Within DFT-r2SCAN, NaMg6AlGe3O13(OH)F in P-1, #2 is found to have a computed band-gap energy of 3.75 eV.

Within r2SCAN+rVV10, Ba2Pa2Hf2SbN6 in I4/mmm, #139 (remark: the magnetic order is undecided) is found to have a net magnetic moment μ of 0.08 Bohr magnetons per atom.

MgTi3V2Si2O16 in C2/m, #12 was studied in DFT-PBEsol, where its bulk modulus B0 equals 92 GPa.

ordered Ge0.2Si0.8P in P42/m, #84 was studied in DFT-r2SCAN, where its formation energy per atom equals -0.12 eV per atom.

indium antimonate in P21/c, #14 was studied in DFT-HSE06, where its computed smallest valence-to-conduction band separation at the same k-point equals 2.74 eV and its computed band gap including spin-orbit coupling equals 2.74 eV.

TaSe5 in Cmcm was studied in r2SCAN+rVV10, where its surface energy of the most stable facet and termination equals 0.15 J m⁻² and its WF of the most easily formed facet in its most stable termination equals 4.38 eV.

The (110) surface of La2IrTa3O12 in P21 was studied in DFT-r2SCAN (remark: may be polar), where its E_surf equals 1.44 J m⁻².

Within DFT-r2SCAN, NiPt2GaSb2 in P63/mmc is found to have a V/N of 18.2 A^3/atom.